Calculated properties

Q: What does r²SCAN+D3(BJ) give for Be2Si2AsP3 in C2?
A: The directionally averaged hole effective mass (harmonic mean) is 0.282 mₑ.

Task: estimate the optB88-vdW result for Sr4N2HBr in R-3m (remark: doubtful).
Answer: directionally averaged hole effective mass (harmonic mean) 2.707 mₑ

Q: What does DFT-PBEsol give for Ba3MgO4 in Pm-3m?
A: The directionally averaged hole effective mass (harmonic mean) is 0.807 mₑ, the G_Hill is 42.35 GPa, the E_VRH is 108.8 GPa, the frequency of the highest optical mode at Γ in the computed cell is 290.6 cm-1, the Poisson's ratio (Voigt–Reuss–Hill average) is 0.284 and the longitudinal wave speed cL in a polycrystal is 5.034 km s⁻¹.

Task: estimate the DFT-r2SCAN result for Sr5Ca3N4Se in Cm.
Answer: directionally averaged hole effective mass (harmonic mean) 0.659 mₑ

Task: estimate the MS2 result for Mg2ZnSTe2 in Imm2.
Answer: directionally averaged hole effective mass (harmonic mean) 0.444 mₑ

Task: estimate the DFT-PBEsol result for In6Al2P5As3 in Cm.
Answer: directionally averaged hole effective mass (harmonic mean) 0.132 mₑ

Task: estimate the DFT-PBEsol result for Ca3ZnO4 in Cmmm (remark: doubtful).
Answer: directionally averaged hole effective mass (harmonic mean) 0.990 mₑ

Q: What does WC give for KAuICl in R3m?
A: The directionally averaged hole effective mass (harmonic mean) is 1.582 mₑ.

Q: What does WC give for Cs2CdH4 in I4/mmm?
A: The directionally averaged hole effective mass (harmonic mean) is 1.146 mₑ, the G_Hill is 12.02 GPa, the E_VRH is 29.55 GPa, the elastic stiffness coefficient c11 is 37.38 GPa and the elastic stiffness coefficient c12 is 13.40 GPa.

Q: What does r²SCAN+D3(BJ)-ATM give for ScAlPAs in R3m?
A: The directionally averaged hole effective mass (harmonic mean) is 0.413 mₑ.

Task: estimate the DFT-r2SCAN result for BaPbLu4O8 in Amm2.
Answer: directionally averaged hole effective mass (harmonic mean) 2.098 mₑ and frequency of the highest optical mode at Γ in the computed cell 581.9 cm-1

Task: estimate the r²SCAN+D4 result for Cs2LaAgI6 in P-3m1.
Answer: directionally averaged hole effective mass (harmonic mean) 1.232 mₑ

Q: What does TASK give for NaTlIn2Cl4 in P2/m (remark: doubtful)?
A: The directionally averaged hole effective mass (harmonic mean) is 0.473 mₑ.

Q: What does DFT-r2SCAN give for La2CrMoO8 in C2 (remark: doubtful)?
A: The directionally averaged hole effective mass (harmonic mean) is 4.677 mₑ, the G_Hill is 34.26 GPa, the E_VRH is 94.43 GPa, the frequency of the highest optical mode at Γ in the computed cell is 891.6 cm-1, the max. atomic spin moment ms is 1.613 μ_B and the Poisson's ratio (Voigt–Reuss–Hill average) is 0.378.

Task: estimate the DFT-PBEsol result for RbScGeBr3Cl3 in P1 (remark: doubtful).
Answer: directionally averaged hole effective mass (harmonic mean) 3.963 mₑ

Task: estimate the r²SCAN-L result for Cs3KAu4 in Pm-3m.
Answer: directionally averaged hole effective mass (harmonic mean) 0.600 mₑ

Task: estimate the DFT (LDA) result for In2Al2GaP4As in Imm2.
Answer: directionally averaged hole effective mass (harmonic mean) 0.332 mₑ

Task: estimate the DFT-PBEsol result for Ga2GeTe in I-42d (remark: doubtful: the gap is so narrow that the bands may be inverted).
Answer: directionally averaged hole effective mass (harmonic mean) 0.045 mₑ

Task: estimate the WC result for K2MgZnF6 in Fm-3m (remark: doubtful).
Answer: directionally averaged hole effective mass (harmonic mean) 4.664 mₑ

Q: What does SOGGA give for Fr2ZnH4 in I4/mmm (remark: doubtful)?
A: The directionally averaged hole effective mass (harmonic mean) is 0.750 mₑ.

Task: estimate the GLLB-SC result for SrCa2As2 in P-3m1.
Answer: directionally averaged hole effective mass (harmonic mean) 0.630 mₑ

Q: What does EV93 give for Y2Se3 in C2/m?
A: The directionally averaged hole effective mass (harmonic mean) is 0.580 mₑ.

Q: What does r²SCAN+D4 give for Mg2CdZnS4 in R3m?
A: The directionally averaged hole effective mass (harmonic mean) is 1.393 mₑ.

Q: What does DFT-r2SCAN give for Sr2Hf3O8 in C2/m?
A: The directionally averaged hole effective mass (harmonic mean) is 2.608 mₑ.